According to GGA-PBE, the Hg-Ag compound HgAg₃ [Pm3̄m] (remark: doubtful: it includes the strain energy of another functional's geometry) has a formation enthalpy of 0.10 eV per atom. According to GGA-PBE, HfSiC₂ [P3m1] has a formation enthalpy of -0.11 eV per atom. At the PBE+D3(BJ) level, MoSeS [C2/m] shows an average interlayer spacing of 6.242 Å. According to GGA-PBEsol, B2 AlRu [Pm-3m] has a density of electronic states g(E) within roughly 0.4 eV on either side of the Fermi level of 0.755 states/eV per atom. According to GGA-PBE, the silver phosphide AgP₂ [P2₁/c] (remark: doubtful: it includes the strain energy of another functional's geometry) has a formation enthalpy of -0.02 eV per atom. As measured, it has a formation enthalpy of -10.7 kcal/mol (298 K). At the DFT-LDA level, a neutral Pt vacancy defect (next to 1 S, 3 Se and 2 Te) in Pt₃TeSSe₄ [Cm] (27-atom host supercell, chemical potentials taken from the elemental phases) (remark: doubtful: it includes the strain energy of another functional's geometry) shows a formation enthalpy of 1.95 eV. At the GGA-PBEsol level, Ag substituting for Ru in lanthanum ruthenium phosphide LaRu₂P₂ [I4/mmm] (Ag doping level: 10%) shows a density of electronic states g(E) within roughly 0.4 eV on either side of the Fermi level of 0.531 states/eV per atom. According to vdW-DF-cx, the (112̄0) CaKCO₃F surface [P6̄m2] (10.3 Å thin film) has an EA of 1.31 eV. According to r²SCAN, a neutral Si vacancy defect (site 6 of 7) in MoW₃GeSi₇ [Pm] (24-atom host supercell, chemical potentials taken from the elemental phases) has a formation enthalpy of 2.88 eV. At the r²SCAN level, NaLiO [F-43m] shows a volume of 11.5 A^3/atom. According to GGA-PBEsol, the titanium selenide Ti₉Se₂ [Pbam] has a volume of 16.0 A^3/atom. At the DFT-LDA level, a 2D slab of CrAsBr [P3m1] (4L) shows a largest atomic spin magnetic moment of 2.538 μB.